Calculations on a ferroelectric o-phase (Pca21) Hf0.5Zr0.5O2 (001) layer between two grounded Ta-terminated TaN (111) contacts (8 cation planes thick, ordered alloy, rock-salt TaN strained to fit the film, abrupt single-domain model, polarization counted from cubic fluorite, with 1 O added for each outermost cation at its top interface, polarized toward the top interface) with PBEsol on r2SCAN+rVV10 geometries (remark: not checked against measurements; an electrode reconstructed; an electrode reconstructed in the reference capacitor; includes any change in the interface's reconstruction) yield an energy change from the stoichiometric interface (relative to O2 at 0 K, uncorrected) of -4.47 eV per O added.
Calculations on a shorted capacitor of polar (Pca21) ZrO2 (001) between Mo(110) electrodes (8 cation planes thick, bcc Mo strained to fit the film, abrupt single-domain model, polarization counted from cubic fluorite, with 1/2 O added for each outermost cation at its top interface, polarized away from the top interface) with r2SCAN+rVV10 (remark: not checked against measurements; includes any change in the interface's reconstruction) yield an energy change from the stoichiometric interface (relative to O2 at 0 K, uncorrected) of -4.24 eV per O added.
Calculations on a ferroelectric o-phase (Pca21) HfO2 (001) layer between two grounded W (110) contacts (8 cation planes thick, bcc W strained to fit the film, abrupt single-domain model, polarization counted from cubic fluorite, with 1/2 O added for each outermost cation at its top interface, polarized toward the top interface) with PBEsol on r2SCAN+rVV10 geometries (remark: not checked against measurements; includes any change in the interface's reconstruction) yield an energy change from the stoichiometric interface (relative to O2 at 0 K, uncorrected) of -4.01 eV per O added.